Simulation summary

formula; symmetry; system; theory; average nearest-neighbor distance [angstrom]; minimum distance from N to its nearest neighbors [angstrom]; distance from nitrogen to the furthest atom in its first coordination sphere [angstrom]
VWN₂; Imm2; +2% (010) biaxial strain, out-of-plane dimension fixed; DFT-PBEsol; 2.128; 2.125; 2.151